DFT results

Calculations on the (112) surface of BaSnS3 [Pnma] with r²SCAN+rVV10 yield a γ<sub>surf</sub> of 0.6 J/m2.
Calculations on the (11-24) facet of boron monoarsenide (BAs) [P6<sub>3</sub>mc] with r²SCAN+rVV10 (remark: may be polar) yield a γ<sub>surf</sub> of 1.9 J/m2.
Calculations on the (100) surface of RhBe [Pm-3m] with r2SCAN yield a γ<sub>surf</sub> of 2.4 J/m2.
With r2SCAN, we obtain for a MgAl<sub>2</sub>Ta<sub>2</sub>WN<sub>6</sub>(010) slab [Cmcm] a γ<sub>surf</sub> of 2.6 J/m2.
With r²SCAN+D4, we obtain for a LuGeSe<sub>3</sub>(101) slab [P2<sub>1</sub>/c] (remark: may be polar) a γ<sub>surf</sub> of 0.2 J/m2.
With r2SCAN, we obtain for the (001) facet of nickel monoboride (NiB) [I4<sub>1</sub>/amd] (spin-paired calculation) a γ<sub>surf</sub> of 2.0 J/m2.
Calculations on a Pm<sub>2</sub>Zr<sub>2</sub>O<sub>7</sub>(331) slab [Fd-3m] with r2SCAN yield a γ<sub>surf</sub> of 1.3 J/m2.
With r2SCAN, we obtain for a LaNi<sub>2</sub>Ir<sub>3</sub>(30-31) slab [P6/mmm] (spin-paired calculation) a γ<sub>surf</sub> of 2.2 J/m2.
Calculations on a Mn5Si3-type Zr<sub>5</sub>Si<sub>3</sub>(10-12) slab [P6<sub>3</sub>/mcm] with r2SCAN yield a γ<sub>surf</sub> of 1.9 J/m2.
Calculations on the (10-13) surface of Mn3Ir [P63/mmc] with r2SCAN yield a γ<sub>surf</sub> of 2.0 J/m2.
With r2SCAN, we obtain for a TiCo<sub>2</sub>Ni(212) slab [P4/mmm] a γ<sub>surf</sub> of 2.7 J/m2.
Calculations on a Sr<sub>3</sub>Lu<sub>2</sub>Si<sub>3</sub>O<sub>12</sub>(110) slab [Ia-3d] with r²SCAN+rVV10 yield a γ<sub>surf</sub> of 2.2 J/m2.
Calculations on a Ni<sub>2</sub>AlSi(11-20) slab [P6<sub>3</sub>/mmc] (spin-paired calculation) with r2SCAN yield a γ<sub>surf</sub> of 2.0 J/m2.
Calculations on a Mn<sub>3</sub>Os<sub>4</sub>Si(100) slab [Im-3m] with r2SCAN yield a γ<sub>surf</sub> of 2.9 J/m2.
Calculations on a NiPt<sub>2</sub>(010) slab [Pnma] with r2SCAN yield a γ<sub>surf</sub> of 1.9 J/m2.
Calculations on the (100) surface of BaAg2GeS4 [I-42m] with r²SCAN+rVV10 yield a γ<sub>surf</sub> of 0.5 J/m2.